Computed values

At the r²SCAN level, InGa3Al2N6 (No. 3) shows a computed largest eigenvalue gap in the neighborhood of the Fermi level of 2.236 eV and a computed energy gap between occupied and unoccupied states of 2.236 eV.
At the r2SCAN+D3(BJ) level, Se substituting for O in Ba2MgB2O6 (R-3m) (1 in 24) shows a computed largest eigenvalue gap in the neighborhood of the Fermi level of 4.687 eV and a computed energy gap between occupied and unoccupied states of 4.687 eV.
At the HSE06 level, a Mo atom occupying a vanadium lattice site (Mo_V) in NiVO4 (No. 74) (1 in 6) shows a computed largest eigenvalue gap in the neighborhood of the Fermi level of 0.668 eV, a computed energy gap between occupied and unoccupied states of 0.000 eV, a total spin moment per cell of 7 Bohr magnetons and a maximum local spin moment of 1.423 Bohr magnetons.
At the HSE06 level, Ca substituting for Bi in tetragonal zircon BiVO4 (I41/amd) (1 in 6) shows a computed largest eigenvalue gap in the neighborhood of the Fermi level of 3.393 eV and a computed energy gap between occupied and unoccupied states of 0.000 eV.
According to mBEEF, a Bi atom occupying a Mn lattice site (Bi_Mn) in thortveitite-type Mn2P2O7 (No. 12) (1 in 8) (remark: not the ground state) has a computed largest eigenvalue gap in the neighborhood of the Fermi level of 1.277 eV and a computed energy gap between occupied and unoccupied states of 1.277 eV.
At the HSE06 level, N substituting for O in a sheet of TeO3 (1 in 24) shows a computed largest eigenvalue gap in the neighborhood of the Fermi level of 3.220 eV, a computed energy gap between occupied and unoccupied states of 3.220 eV, a total spin moment per cell of 1 Bohr magnetons and a maximum local spin moment of 0.646 Bohr magnetons.
According to DD-PBE0, a neutral Mg-on-Zn antisite (site 5 of 6) in MgZn6O7 (R3m) (42-atom cell) has a computed largest eigenvalue gap in the neighborhood of the Fermi level of 3.295 eV and a computed energy gap between occupied and unoccupied states of 3.295 eV.
At the r2SCAN+rVV10 level, a neutral vacant Si site (Va_Si) (site 1 of 2) in GeSi5N8 (No. 82) (28-atom cell) shows a computed largest eigenvalue gap in the neighborhood of the Fermi level of 2.815 eV and a computed energy gap between occupied and unoccupied states of 0.542 eV.